We ran r2SCAN meta-GGA on ScHf6N (C2/c) and found that its computed energy gap is 0.00 eV. We ran r2SCAN meta-GGA on Li3TaO4 (P2/c) and found that its heat of formation is -2.71 eV/atom.